{"compound": "Al2YLuO6", "space_group": "P-3m1", "method": "SevenNet-0 (machine-learned potential)", "average volume per atom [Å^3/atom]": 12}
{"compound": "ordered Al1.5Ga0.5O3", "space_group": "R3", "system": "under 4 GPa", "method": "GGA-PBEsol", "low-frequency dielectric constant": 11}
{"compound": "InGaNBi", "space_group": "P3m1", "system": "+3.38% shear deformation between [11-20] and [1-100]", "method": "r2SCAN+rVV10", "DOS within ~0.2 eV of EF [states/eV per atom]": 0.186, "average Fermi velocity [10⁵ m/s]": 10.26}
{"compound": "Pd3Au5", "space_group": "P4mm", "method": "EAM (force field)", "c44 [GPa]": 52.30}
{"compound": "AgInSi2O6", "space_group": "I-42m", "system": "under 4 GPa", "method": "GGA-PBE", "lattice parameter along the a axis [Å]": 5.064, "lattice parameter c [Å]": 7.302, "mass density [g/cm3]": 6.647, "mean NN distance [Å]": 1.925, "min. Si–1NN distance [Å]": 1.825, "first-shell Si bond distance (max.) [Å]": 1.839}
{"compound": "delafossite TaAgN2", "space_group": "R-3m", "method": "mBJ", "electron effective mass [m_e]": 0.46}
{"compound": "Ga7AlP8", "space_group": "P-4m2", "system": "on the lattice of Ga7AlAs8", "method": "PET-OMat-S (machine-learned potential)", "lowest Γ-point phonon frequency excluding acoustic modes (imaginary reported as negative) [1/cm]": 50.11}
{"compound": "ordered InP0.8Sb0.2", "space_group": "I-4", "method": "GFN1-xTB (tight binding)", "K0 [GPa]": 63}
{"compound": "GeScInSe4", "space_group": "I-4m2", "system": "-3% uniaxial strain along [001]", "method": "AM05", "calculated band gap [eV]": 0.0}
{"compound": "PbSi4C5", "space_group": "R3m", "method": "PET-MAD-S 1.6 (machine-learned potential)", "formation energy [eV/atom]": 0.2}
{"compound": "WZrN2", "space_group": "P-6", "method": "SevenNet-l3i5 (machine-learned potential)", "remark": "without LO-TO splitting", "highest optical phonon frequency at Γ [1/cm]": 663}
{"compound": "InTi", "space_group": "R-3m", "method": "GGA-PBE", "average volume per atom [Å^3/atom]": 20}
{"compound": "MoS2", "system": "sheet, +1% uniaxial strain along a shortest lattice vector", "method": "PET-OMAD-S (machine-learned potential)", "strain-induced change in total energy [meV atom⁻¹]": 0.969, "uniaxial stress as force per unit width (positive for tension) [N/m]": 1.116}
{"compound": "ordered Zr0.5Ti0.5Si0.5Ge0.5", "space_group": "Pmm2", "system": "-3% uniaxial deformation along [100]", "method": "PET-OMat-S (machine-learned potential)", "strain-induced change in total energy [meV atom⁻¹]": 1.306, "uniaxial normal stress (compression negative) [GPa]": -2.044}
{"compound": "ordered In0.25Ga0.75Se0.25S0.75", "space_group": "P3m1", "method": "rSCAN", "calculated direct gap Eg,dir [eV]": 1.533}
{"compound": "NbHfCN", "space_group": "P-6m2", "method": "GGA-PBEsol", "mass density [g/cm3]": 9.341, "mean NN distance [Å]": 2.148, "lattice parameter along the a axis [Å]": 3.720, "lattice parameter c [Å]": 4.412, "average distance from the Hf site to its 4 nearest neighbors [Å]": 2.162}
{"compound": "V2CO", "space_group": "R-3m", "system": "under 1.5 GPa", "method": "GGA-PBEsol", "(V − V0)/V0 [%]": -0.545}
{"compound": "ordered Ge0.5Si0.5O2", "space_group": "P21/c", "system": "+1% uniaxial deformation along [010]", "method": "GGA-PBEsol", "first-shell Ge bond distance (max.) [Å]": 1.902, "avg. transverse strain εT [%]": -0.302}
{"compound": "InNaTe2", "space_group": "I4/mcm", "system": "under 1 GPa", "method": "r²SCAN", "(V − V0)/V0 [%]": -4.084}
{"compound": "tetragonal HgAg2I4", "system": "biaxial ε∥ = +1.2%, (001) plane", "method": "GGA-PBEsol", "remark": "doubtful", "low-frequency dielectric constant": 9}
{"compound": "Sn3Zn2HgP6", "space_group": "P-4m2", "system": "biaxial ε∥ = -2%, (110) plane", "method": "GGA-PBE", "strain-induced change in total energy [meV atom⁻¹]": 5.804, "average in-plane stress (σxx + σyy)/2 (tensile > 0) [GPa]": -1.955}
{"compound": "ordered PbHf0.5Ti0.5O3", "space_group": "P4/mmm", "method": "GGA-PBE", "calculated direct gap Eg,dir [eV]": 1.658}
{"compound": "Tl4Pt", "space_group": "Im-3m", "system": "under 3 GPa", "method": "LAK", "average volume per atom [Å^3/atom]": 32}
{"compound": "VNbTa2Ge2", "space_group": "P3m1", "method": "PET-OMat-S (machine-learned potential)", "remark": "without LO-TO splitting", "highest optical phonon frequency at Γ [1/cm]": 293}
{"compound": "monoclinic HfO2", "space_group": "P21/c", "system": "biaxial ε∥ = -3%, (100) plane", "method": "GGA-PBE", "remark": "doubtful", "electron effective mass [m_e]": 1.76}
{"compound": "CoBr2", "system": "freestanding sheet", "method": "MS2", "largest local magnetic moment (spin contribution) [μB]": 2.510}
{"compound": "wurtzite AlN", "space_group": "P63mc", "system": "-0.5% biaxial strain in the (10-10) plane", "method": "MEAM (force field)", "strain-induced change in total energy [meV atom⁻¹]": 0.492, "average in-plane stress (σxx + σyy)/2 (tensile > 0) [GPa]": -1.507}
{"compound": "Ca4PSbO", "space_group": "I4mm", "system": "+1.6% biaxial (001) strain at constant perpendicular cell length", "method": "GGA-PBEsol", "calculated direct gap Eg,dir [eV]": 1.286}
{"compound": "AlAsO4", "space_group": "P3121", "system": "+4.5% biaxial strain in the (0001) plane, other dimensions held", "method": "GGA-PBEsol", "strain-induced change in total energy [meV atom⁻¹]": 9.188, "average in-plane stress (σxx + σyy)/2 (tensile > 0) [GPa]": 2.511}
{"compound": "InSc3YN5", "space_group": "Cm", "method": "GGA-PBEsol", "hole effective mass (harmonic mean over directions) [m_e]": 0.525}
{"compound": "In2AgRbBr8", "space_group": "P-1", "method": "r²SCAN", "first-shell In bond distance (max.) [Å]": 2.826}
{"compound": "ordered ZnSe0.75Te0.25", "space_group": "Cm", "method": "GGA-PBEsol", "calculated band gap [eV]": 0.8}